According to r2SCAN+rVV10, the reaction HfCl4 → HfCl3* + Cl* at a full inhibitor layer of pyrrole (bound by pyrrole → C4H4N* + ½ H2; 4.7 per nm²) on bare W(110) (1.48 nm² cell) (remark: not checked against measurements) has an energy of the transition state with respect to the separated reactants of 0.62 eV, a reaction barrier from the adsorbed state of 1.27 eV, a transition-state destabilization by the inhibitor (positive if raised), inhibited minus uninhibited surface at their respective best sites of 3.65 eV and a reaction energy from the separated reactants to the adsorbed products of 0.29 eV.

According to HSE06-D3(BJ)//r2SCAN+rVV10, the reaction O-H* + Ta(NMe2)5 → O-Ta(NMe2)4* + HNMe2 (Ta(NMe2)5 = pentakis(dimethylamido)tantalum) at a full inhibitor layer of bis(dimethylamino)dimethylsilane (bound by SiMe2(NMe2)2 + H* → SiC4H12N* + C2H7N; 2.1 per nm²), less one molecule per cell, on a-SiO2 (4.1 OH/nm²) (1.45 nm² supercell) (remark: not checked against measurements; one patch of a glass that a learned potential made; the reference layer relaxed to a lower form; the slab has a lower form) has an energy of the transition state with respect to the separated reactants of -0.48 eV, a reaction barrier from the adsorbed state of 0.49 eV, a transition-state destabilization by the inhibitor (positive if raised), inhibited minus uninhibited surface at their respective best sites of 0.77 eV, a reaction energy from the separated reactants to the adsorbed products of -1.07 eV and a reaction energy between isolated reactants and isolated products of -0.65 eV.

At the r2SCAN+rVV10 level, the reaction [C2H3O2]* + MoF6 → F* + [C2H3O2]MoF5 at a full inhibitor layer of acetic acid (bound by AcOH + NH2* → C2H3O2* + NH3; 4.3 per nm²) on amorphous Si3N4 with 4.3 NH2 and 4.3 NH per nm² (1.16 nm² cell) (remark: not checked against measurements; from a constrained structure, not a true saddle; its edge-sharing tetrahedra may be unusually reactive; one patch of a glass that a learned potential made; the slab has a lower form) shows an energy of the transition state with respect to the separated reactants of 0.50 eV and a reaction barrier from the adsorbed state of 1.10 eV.

At the r2SCAN+rVV10 level, the reaction [C6H6N]* + MoCl5 → Cl* + [C6H6N]MoCl4 at a full inhibitor layer of aniline (bound by aniline + OH* → C6H6N* + H2O; 4.2 per nm²) on a-HfO2 (6.7 OH/nm²) (1.19 nm² supercell) (remark: not checked against measurements; from a constrained structure, not a true saddle; one patch of a glass that a learned potential made) shows an energy of the transition state with respect to the separated reactants of 0.04 eV.

According to rev-vdW-DF2//r2SCAN+rVV10, the reaction HfCp2Cl2 → Hf(C5H5)2Cl* + Cl* (HfCp2Cl2 = dichlorobis(cyclopentadienyl)hafnium) at a full inhibitor layer of bis(dimethylamino)dimethylsilane (bound by SiMe2(NMe2)2 → SiC6H17N2* + ½ H2; 1.9 per nm²) on pristine Ru(0001) (1.57 nm² supercell) (remark: not checked against measurements; an unconfirmed saddle; its electronic state is in doubt; the inhibitors move aside, over an unknown barrier) has an energy of the transition state with respect to the separated reactants of 0.77 eV, a reaction barrier from the adsorbed state of 1.34 eV and a transition-state destabilization by the inhibitor (positive if raised), inhibited minus uninhibited surface at their respective best sites of 2.49 eV.

At the optB88-vdW//r2SCAN+rVV10 level, the reaction [C5H7O2]* + Mo(NtBu)2(NMe2)2 → NMe2* + [C5H7O2]Mo(NtBu)2(NMe2) (Mo(NtBu)2(NMe2)2 = bis(tert-butylimido)bis(dimethylamido)molybdenum) at a full inhibitor layer of acetylacetone (enol) (bound by Hacac + OH* → C5H7O2* + H2O; 3.6 per nm²) on amorphous Al2O3 with 7.2 OH per nm² (1.11 nm² cell) (remark: not checked against measurements; a lower path may exist; from a constrained structure, not a true saddle; one patch of a glass that a learned potential made; the slab has a lower form) shows an energy of the transition state with respect to the separated reactants of 5.11 eV.